{"compound": "TiN(111) covered by 2/3 ML O + 1/3 ML OH, both on the N sites that continue the bulk lattice", "system": "C atom (bonded to O and 2 C, and to Ti of the surface) of intact adsorbed hexafluoroacetylacetone (enol), adsorbed at a surface density of 1.08 × 10¹⁴ per cm²", "method": "r²SCAN ΔSCF on r²SCAN+rVV10 geometries", "remark": "not checked against measurements; an idealized termination; a bond of the surface opens", "core-level C 1s binding-energy shift (relative to C bonded to O and 2 C in gaseous Hhfac, 1.23, 1.43 and 1.54 Å from its heavy neighbours, after adding the adsorbate-free surface's work function) [eV]": -5.32, "initial-state part of the C 1s shift (relative to C bonded to O and 2 C in gaseous Hhfac, 1.23, 1.43 and 1.54 Å from its heavy neighbours, after adding the adsorbate-free surface's work function) [eV]": -2.94, "final-state (screening) part of the C 1s shift (relative to C bonded to O and 2 C in gaseous Hhfac, 1.23, 1.43 and 1.54 Å from its heavy neighbours, after adding the adsorbate-free surface's work function) [eV]": -2.38}